| Crystal | System | Method | Remark | Mean bond distance from N to its 3 nearest-neighbor cations at the surface the polarization points away from [Å] | ⟨q_Bader⟩ of N bound to 3 cations at the P− face [e] | Mean bond length ⟨d⟩ between NH and its 3 cation neighbours on the face with negative bound charge [Å] | Bader charge averaged over NH species bonded to 3 cations at the surface with negative bound charge [e] |
|---|---|---|---|---|---|---|---|
| 4-cation-layer free-standing (0001) slab of hexagonal wurtzite GaN (P63mc) | 2×2 surface unit cell, area 35 Å², 3 F⁻ added to the positively charged face and an equal number of H⁺ to the negatively charged face | r2SCAN+rVV10 | not checked against measurements | 1.88 | -1.60 | 1.96 | -1.10 |